Compound	Case	Functional	Remark	Result
wz-AlN:Mg,Ge with 8.33% Mg and 8.33% Ge as percentages of all cation sites	unstressed, one Al40Mg4Ge4N48 SQS, uniform polarity inversion across the flat-layer hexagonal state	HSE06 on r2SCAN+rVV10 geometries	not checked against measurements	switching barrier 226.9 meV per formula unit
polar orthorhombic ZrO2 (space group Pca2_1) with 3.12% of the cations replaced by Al and 1.56% of the anions replaced by Cl	stress-free, single Zr31AlO63Cl special quasirandom structure, collective polarization reversal through the nonpolar tetragonal intermediate	r2SCAN+rVV10	not checked against measurements	switching barrier 34.9 meV per formula unit; energy of the reversed state relative to the start, with the dopants left in place 27.0 meV per formula unit; spontaneous polarization (half the charge switched along c) 45.1 μC/cm²
Sc/Mo co-substituted Pca2₁ HfO2 (Sc on 6.25% of cation sites, Mo on 3.12% of cation sites)	0 GPa, one Hf29Sc2MoO64 quasirandom supercell, spatially uniform +P to −P switching, cross-plane oxygen motion through Pbcm	LDA	not checked against measurements	switching barrier 158.5 meV per formula unit; energy of the reversed state relative to the start, with the dopants left in place 1.4 meV per formula unit; spontaneous polarization (half the charge switched along c) 67.7 μC/cm²
polar Pca2₁ phase of HfO2 with 6.25 cat.% Li and compensating vacancies on 4.69% of O sites	zero stress, single Hf30Li2O61 SQS, lowest-energy unconstrained switching path found, 32 f.u. reversed	r2SCAN	not checked against measurements	switching barrier 14.0 meV per formula unit
wurtzite-structure GaN with 4.17% of its cation sites occupied by Fe	zero stress, single Ga46Fe2N48 SQS, lowest-energy unconstrained switching path found, 48 f.u. reversed	r2SCAN	not checked against measurements	switching barrier 117.1 meV per formula unit
wz-AlN:Zn,Hf with 16.7% Zn and 16.7% Hf as percentages of all cation sites	(0001) film, ε_xx = ε_yy = -3%, single SQS cell (Al32Zn8Hf8N48), lowest unconstrained switching pathway found, 48 f.u. switched	HSE06 on r2SCAN+rVV10 geometries	not checked against measurements	switching barrier 61.5 meV per formula unit
wurtzite AlN with Zn on 8.33% of the cation sites and Hf on 8.33% of the cation sites	(0001) film at -3% biaxial strain, one quasi-random Al40Zn4Hf4N48 cell, uniform polarization reversal through the layered hexagonal structure	r2SCAN+rVV10	not checked against measurements	switching barrier 591.0 meV per formula unit; energy of the reversed state relative to the start, with the dopants left in place 5.5 meV per formula unit; spontaneous polarization (half the charge switched along c) 142.1 μC/cm²
polar orthorhombic (Pca21) ZrO2 with V on 6.25% of the cation sites and N on 3.12% of the anion sites	stress-free, one quasi-random Zr30V2O62N2 cell, uniform polarization reversal with oxygen crossing the cation planes, through Pbcm	PBEsol	not checked against measurements	switching barrier 122.4 meV per formula unit; energy of the reversed state relative to the start, with the dopants left in place 0.3 meV per formula unit; spontaneous polarization (half the charge switched along c) 71.3 μC/cm²